DFT results

According to hybrid DFT (HSE06), Lu2Ru3Pt [#166] has a lowest zone-centre optic mode frequency (negative when imaginary) of 80.41 1/cm.
According to hybrid DFT (HSE06), Ca4N2ClI [P-6m2] (at 8 GPa) has a lowest zone-centre optic mode frequency (negative when imaginary) of 80.52 1/cm.